{"formula": "Li₂Zn₂PSb", "sg": "R3m, rhombohedral", "xc": "r²SCAN", "lowest optical phonon at the zone centre (negative if imaginary) [cm⁻¹]": 67.23}
{"formula": "BaSr₂CdTe₄", "sg": "P2/m, monoclinic", "xc": "r²SCAN", "lowest optical phonon at the zone centre (negative if imaginary) [cm⁻¹]": -39.58}